crystal  symmetry  system  lab value  theory  result
La3YO6  Pm, No. 6  -  -  PBE  lattice constant a 6.111 Å; b 3.896 Å; lattice parameter c 6.692 Å; D_calc 6.269 g/cc; mean nearest-neighbour distance 2.351 Å; β (conventional cell) 90.44 °
Ga6AlP2As5  R3m  -1% uniaxial strain along [0001]  -  r2SCAN  lattice constant a 3.972 Å; lattice parameter c 67.28 Å; D_calc 4.778 g/cc; mean nearest-neighbour distance 2.407 Å; shortest As–X distance (X in the first shell) 2.432 Å; maximum distance from As to its first-shell neighbors 2.439 Å
Pd3Au2CuSn6  P-3m1, No. 164  -  -  PBE  lattice constant a 4.191 Å; lattice parameter c 16.86 Å; D_calc 9.636 g/cc; mean nearest-neighbour distance 2.756 Å
MgCdZn2O4  Pm, No. 6  +0.8% isotropic strain within the (001) plane  -  PBE  lattice constant a 5.471 Å; b 3.389 Å; lattice parameter c 5.829 Å; D_calc 5.094 g/cc; mean nearest-neighbour distance 2.024 Å; shortest Zn–X distance (X in the first shell) 1.973 Å
In4P2AsSb  R3m  -  -  PBE  lattice constant a 4.370 Å; lattice parameter c 43.00 Å; D_calc 5.030 g/cc; mean nearest-neighbour distance 2.637 Å; shortest Sb–X distance (X in the first shell) 2.775 Å; maximum distance from Sb to its first-shell neighbors 2.863 Å
Pb3Se2Te  P-3m1  -0.75% biaxial strain in the (0001) plane  -  PBEsol  lattice constant a 4.357 Å; lattice parameter c 10.85 Å; D_calc 8.444 g/cc; mean nearest-neighbour distance 3.076 Å; shortest Se–X distance (X in the first shell) 3.052 Å; maximum distance from Se to its first-shell neighbors 3.057 Å
LiAgNi2F6  Cmcm  -  -  PBE+U  lattice constant a 7.684 Å; b 7.695 Å; lattice parameter c 7.857 Å
PbSi4C3Ge2  R3m, No. 160  P = 4 GPa  -  r²SCAN+rVV10  lattice constant a 3.126 Å; lattice parameter c 51.62 Å; D_calc 5.712 g/cc; mean nearest-neighbour distance 2.074 Å; shortest Pb–X distance (X in the first shell) 2.376 Å; maximum distance from Pb to its first-shell neighbors 2.376 Å
MgZn3O4  I-42m, No. 121  -  -  PBE  lattice constant a 4.622 Å; lattice parameter c 9.236 Å; D_calc 4.789 g/cc; mean nearest-neighbour distance 1.992 Å
Tb2Hf2Co4Ge7  I4/mmm, No. 139  -  -  PBE  lattice constant a 13.47 Å; lattice parameter c 5.311 Å
ZrVN2  P4/mmm  +2.25% uniaxial strain along [110]  -  PBEsol  lattice constant a 3.111 Å; lattice parameter c 4.351 Å; D_calc 6.712 g/cc; mean nearest-neighbour distance 2.171 Å; shortest V–X distance (X in the first shell) 2.171 Å; maximum distance from V to its first-shell neighbors 2.229 Å
nickeline (NiAs)  P63/mmc, No. 194  P = 2.5 GPa  NiAs (NiAs type, P63/mmc) at ambient pressure: a = 3.62, c = 5.04 Å; NiAs (niccolite, P63/mmc) at ambient pressure: density 7.784 g/cm³ (298 K)  PBE  lattice constant a 3.629 Å; lattice parameter c 5.009 Å; D_calc 7.769 g/cc; mean nearest-neighbour distance 2.441 Å; shortest As–X distance (X in the first shell) 2.441 Å; maximum distance from As to its first-shell neighbors 2.441 Å
SrAl2TiO6  R32, No. 155  -  -  PBEsol  lattice constant a 5.192 Å; lattice parameter c 12.91 Å; D_calc 4.719 g/cc; mean nearest-neighbour distance 1.907 Å
AgZn  P4/mmm  started as P4/mmm  -  PBEsol  lattice constant a 3.075 Å; lattice parameter c 3.209 Å; D_calc 9.483 g/cc; mean nearest-neighbour distance 2.702 Å; shortest distance between silver and a neighbouring atom 2.702 Å
CoNi2Si6  Immm, No. 71  uniaxial [010] strain of -1%  -  r2SCAN  lattice constant a 3.794 Å; b 5.281 Å; lattice parameter c 11.39 Å; D_calc 5.020 g/cc; mean nearest-neighbour distance 2.299 Å; shortest Co–X distance (X in the first shell) 2.291 Å
Zr2Ta3C5  C2/m, No. 12  +0.75% isotropic strain within the (001) plane  -  PBEsol  lattice constant a 10.69 Å; b 3.225 Å; lattice parameter c 7.834 Å; D_calc 11.13 g/cc; mean nearest-neighbour distance 2.239 Å; shortest C–X distance (X in the first shell) 2.219 Å
Cr7Ru6C8  P6/m, No. 175  -  -  PBE  lattice constant a 9.569 Å; lattice parameter c 2.785 Å
CoPt2NiSi4  Pm, No. 6  -  -  PBE  lattice constant a 5.317 Å; b 3.476 Å; lattice parameter c 5.897 Å; D_calc 9.449 g/cc; mean nearest-neighbour distance 2.335 Å; β (conventional cell) 90.54 °
CoPSe3  R-3, No. 148  -  -  r²SCAN+rVV10  lattice constant a 6.164 Å; lattice parameter c 18.32 Å; D_calc 5.404 g/cc; mean nearest-neighbour distance 2.327 Å; shortest P–X distance (X in the first shell) 2.242 Å; maximum distance from P to its first-shell neighbors 2.332 Å
Nb2AsP  Cc, No. 9  +1.6% isotropic strain within the (001) plane  -  r2SCAN  lattice constant a 9.763 Å; b 9.763 Å; lattice parameter c 6.209 Å; D_calc 7.119 g/cc; mean nearest-neighbour distance 2.570 Å; shortest Nb–X distance (X in the first shell) 2.549 Å
NiFe  C2/m, No. 12  -1.5% isotropic strain within the (100) plane  unstrained NiFe (tetrataenite, P4/mmm): density 8.28 g/cm³  PBE  lattice constant a 8.401 Å; b 2.485 Å; lattice parameter c 4.323 Å; D_calc 8.552 g/cc; mean nearest-neighbour distance 2.465 Å; shortest Fe–X distance (X in the first shell) 2.465 Å
CuInTe2  C2/m, No. 12  +1% isotropic strain within the (100) plane  unstrained CuInTe2 (chalcopyrite, I-42d): density 6.1 g/cm³  PBE  lattice constant a 7.092 Å; b 4.191 Å; lattice parameter c 7.275 Å; D_calc 7.064 g/cc; mean nearest-neighbour distance 2.842 Å; shortest In–X distance (X in the first shell) 3.074 Å
KNbO3  P4mm  -1.5% uniaxial strain along [110]  unstrained KNbO3 (orthorhombic, Amm2): density 4.617 g/cm³; unstrained KNbO3 (tetragonal, P4mm): a = 3.997, c = 4.064 Å (phase above 224 C)  r2SCAN  lattice constant a 3.955 Å; lattice parameter c 4.136 Å; D_calc 4.622 g/cc; mean nearest-neighbour distance 2.086 Å; shortest K–X distance (X in the first shell) 2.773 Å; maximum distance from K to its first-shell neighbors 2.951 Å
FeCoPtNi  Pmmm  +1.6% uniaxial strain along [001]  -  PBEsol  lattice constant a 3.571 Å; b 3.584 Å; lattice parameter c 3.741 Å; D_calc 12.78 g/cc; mean nearest-neighbour distance 2.530 Å; shortest Co–X distance (X in the first shell) 2.530 Å
Sn3PtS8  R-3m, No. 166  +0.8% isotropic strain within the (0001) plane  -  PBEsol  lattice constant a 7.365 Å; lattice parameter c 17.48 Å; D_calc 4.898 g/cc; mean nearest-neighbour distance 2.464 Å; shortest Pt–X distance (X in the first shell) 2.383 Å; maximum distance from Pt to its first-shell neighbors 2.383 Å
Au4InSn  C2  -0.8% biaxial strain in the (001) plane  -  PBEsol  lattice constant a 8.638 Å; b 4.879 Å; lattice parameter c 6.476 Å; D_calc 14.58 g/cc; mean nearest-neighbour distance 2.819 Å; shortest Au–X distance (X in the first shell) 2.819 Å
Hf2Zr2NbN5  I4/mmm  -  -  PBE  lattice constant a 3.202 Å; lattice parameter c 22.79 Å; D_calc 9.982 g/cc; mean nearest-neighbour distance 2.245 Å; shortest N–X distance (X in the first shell) 2.196 Å; maximum distance from N to its first-shell neighbors 2.341 Å
3R-WS2  -  uniaxial [11-20] strain of -0.8%  unstrained WS2 (3R, R3m): a = 3.16, c = 18.45 Å, density 7.73 g/cm³  PBE+D3(BJ)  lattice constant a 3.155 Å; lattice parameter c 18.14 Å; D_calc 7.942 g/cc; mean nearest-neighbour distance 2.403 Å; shortest W–X distance (X in the first shell) 2.403 Å; maximum distance from W to its first-shell neighbors 2.410 Å
SrB2CrO6  P-1  -  -  PBE+U  lattice constant a 4.833 Å; b 4.900 Å; lattice parameter c 6.147 Å
KAu3S2  C2/m, No. 12  -  -  r2SCAN  lattice constant a 18.24 Å; b 4.417 Å; lattice parameter c 8.695 Å; D_calc 7.283 g/cc; mean nearest-neighbour distance 2.467 Å; β (conventional cell) 115.4 °
Ti3Ru2Al3  Pmm2, No. 25  -  -  PBE  lattice constant a 3.176 Å; b 4.344 Å; lattice parameter c 8.730 Å; D_calc 5.882 g/cc; mean nearest-neighbour distance 2.624 Å; shortest Al–X distance (X in the first shell) 2.549 Å
HfTaNbC3  I4mm, No. 107  -  -  PBEsol  lattice constant a 3.179 Å; lattice parameter c 13.47 Å; D_calc 11.91 g/cc; mean nearest-neighbour distance 2.227 Å